## CsCl-type ZnDy
DFT (r2SCAN) results
heat of formation: -0.39 eV/atom

## La-Mg-Ag compound La2Mg6Ag (C2/m)
DFT (r2SCAN) results
heat of formation: -0.13 eV/atom

## Ti-Cu-Sn compound Ti6CuSn2 (P-62m)
DFT (r2SCAN) results
heat of formation: -0.24 eV/atom

## La-Ni-Ir compound La2Ni3Ir (R-3m)
DFT (r2SCAN) results
heat of formation: -0.42 eV/atom

## Sr-Pd-In compound Sr2Pd4In5 (Fmmm)
DFT (r2SCAN) results
heat of formation: -0.58 eV/atom

## rubidium silver plutonium chloride RbAgPuCl6 (P-31c)
r2SCAN+rVV10 results
heat of formation: -1.86 eV/atom

## Mg-W-Pt compound MgWPt6 (P4/mmm)
DFT (r2SCAN) results
heat of formation: -0.48 eV/atom

## VCo5Ga4 (P4/mmm)
DFT (r2SCAN) results
heat of formation: -0.20 eV/atom

## Cu3Ni4ZrO12 (Im-3)
r2SCAN+U results
heat of formation: -1.23 eV/atom

## LaIrSi2 (R-3m)
DFT (r2SCAN) results
heat of formation: -0.98 eV/atom

## Ti4V2Si3C3 (C2/c)
DFT (r2SCAN) results
heat of formation: -0.79 eV/atom

## C10H14CuN2O6Se (P-1)
r2SCAN+rVV10 results
heat of formation: -0.40 eV/atom